{"formula": "gallium zinc oxide (amorphous, 1 Ga per 1 Zn)", "case": "Ga atom (bonded to 4 O at 1.81 to 1.87 Å), no defects, quench #3", "xc": "r²SCAN with semicore states", "remark": "such values missed their lab check; a learned potential made the glass", "quadrupole coupling C_Q of ⁷¹Ga [MHz]": 15.9}
{"formula": "gallium zinc oxide (amorphous, 5 Ga per 1 Zn)", "case": "Ga atom (bonded to 4 O; 3.79 Å from the defect) at an O vacancy holding one H (charge +1; as H on metal; the missing O was bonded to 3 Ga; nearest metals Ga at 1.9 Å, Ga at 2.0 Å, Ga at 2.3 Å, Ga at 3.4 Å and Ga at 3.4 Å)", "xc": "LAK on r²SCAN geometries", "remark": "such values missed their lab check; a learned potential made the glass", "quadrupole coupling C_Q of ⁷¹Ga [MHz]": 8.1}
{"formula": "indium gallium oxide (amorphous, 1 In per 5 Ga)", "case": "Ga atom (bonded to 5 O; 2.45 Å from the defect) at interstitial H (charge +1; as a hydroxyl; nearest metals Ga at 2.3 Å, Ga at 2.5 Å, In at 2.8 Å, Ga at 2.8 Å and In at 3.3 Å)", "xc": "DFT (r2SCAN)", "remark": "such values missed their lab check; a learned potential made the glass; includes a lasting rearrangement of the glass", "quadrupole coupling C_Q of ⁷¹Ga [MHz]": 18.6, "field-gradient asymmetry η": 0.68}
{"formula": "indium gallium oxide (amorphous, 1 In per 2 Ga)", "case": "Ga atom (bonded to 5 O; 3.36 Å from the defect) at an O vacancy holding one H (charge +1; as H on metal; the missing O was bonded to 1 In and 3 Ga; nearest metals Ga at 1.9 Å, Ga at 1.9 Å, Ga at 2.2 Å, In at 2.3 Å and Ga at 3.4 Å)", "xc": "LAK on r²SCAN geometries", "remark": "such values missed their lab check; a learned potential made the glass", "quadrupole coupling C_Q of ⁷¹Ga [MHz]": 14.6}
{"formula": "amorphous In-Ga-Zn oxide (In:Ga:Zn = 1:4:1)", "case": "Ga atom (bonded to 5 O at 1.87 to 1.98 Å), defect-free, quenched sample 4", "xc": "r²SCAN with semicore states", "remark": "such values missed their lab check; a learned potential made the glass", "quadrupole coupling C_Q of ⁷¹Ga [MHz]": 10.3}
{"formula": "amorphous Ga2O3", "case": "Ga atom (bonded to 5 O; 3.66 Å from the defect) at an O vacancy holding two H (charge 0; as two H on metals; the missing O was bonded to 3 Ga; nearest metals Ga at 1.9 Å, Ga at 2.2 Å, Ga at 2.6 Å, Ga at 2.7 Å and Ga at 2.9 Å)", "xc": "LAK on r²SCAN geometries", "remark": "such values missed their lab check; a learned potential made the glass", "quadrupole coupling C_Q of ⁷¹Ga [MHz]": 23.2}
{"formula": "gallium zinc oxide (amorphous, 2 Ga per 1 Zn)", "case": "Ga atom (bonded to 5 O at 1.87 to 2.00 Å), no defects, quench #5", "xc": "LAK on r²SCAN geometries", "remark": "such values missed their lab check; a learned potential made the glass", "quadrupole coupling C_Q of ⁷¹Ga [MHz]": 17.6}